Calculated properties

1. cotunnite (PbCl2) [Pnma]: r2SCAN+rVV10 lattice vibrational free energy at 50 K 20 meV/atom, lattice vibrational free energy at 100 K 13 meV/atom, lattice vibrational free energy at 200 K -16 meV/atom, lattice vibrational free energy at 298 K -56 meV/atom, lattice vibrational free energy at 600 K -223 meV/atom, lattice vibrational free energy at 1000 K -504 meV/atom